Simulation summary

beta-ZrF₄ (100), reaction Zr(CH3COO)4* → Zr vacancy + Zr(CH3COO)4(g) at a top Zr atom (originally bonded to 6 F), 1.54 nm² supercell | r2SCAN+rVV10 (remark: not checked against measurements; a state may be metastable) | E_des of the etch product: 4.45 eV